gaseous Rh(O2CH), name: (formato)rhodium
functional: ωB97M-V without VV10//ωB97X-D3(BJ)
μ: 3.13 D

clean (110) surface of RuAl, surface Ru atom (bonded to H, 6 Al and 4 Ru, and to Al of the adsorbate; 0.1 Å above the adsorbate-free surface's top heavy atom; one of 2 alike) beside intact adsorbed AlH3(NMe3), coverage 1.00 per nm²
functional: RPBE ΔSCF on r²SCAN+rVV10 geometries
remark: its lab check passed, but had no case like this; partly dissociated, with a bond stretched by over 18%; its calibration, in a metal, may not carry over
Ru 3d5/2 core-electron binding energy (CEBE) from E_F on a scale anchored to one measured line: 279.00 eV